Computed values

| compound | system | theory | remark | lower-bound estimate of the decadic logarithm of the uptake-rate ratio of TiN(100) to Si₃N₄ at 150 °C | lower-bound estimate of the decadic logarithm of the uptake-rate ratio of TiN(100) to Si₃N₄ at 250 °C | lower-bound estimate of the decadic logarithm of the uptake-rate ratio of TiN(100) to Si₃N₄ at 350 °C | upper limit of lg(R_TiN(100)/R_Si₃N₄) at T = 150 °C | upper limit of lg(R_TiN(100)/R_Si₃N₄) at T = 250 °C | upper limit of lg(R_TiN(100)/R_Si₃N₄) at T = 350 °C |
|---|---|---|---|---|---|---|---|---|---|
| bare TiN(100) versus amorphous Si3N4 with 4.3 NH2 and 4.3 NH per nm² | initial uptake of bis(cyclopentadienyl)ruthenium after the inhibitor trimethoxy(propyl)silane (100 Pa; a full layer wherever it stays), precursor at 10 Pa | transition-state theory on rev-vdW-DF2//r²SCAN+rVV10 (no better than guessing on published processes) | this method missed its lab check on sticking probabilities; first steps on ideal surfaces, not a film's selectivity; one patch of a glass that a learned potential made; the limits are for a further step that takes 1 s or no time; the slab has a lower form; this approach missed its lab check on selectivity | 11.9 | 9.8 | 8.4 | 16.9 | 13.9 | 11.8 |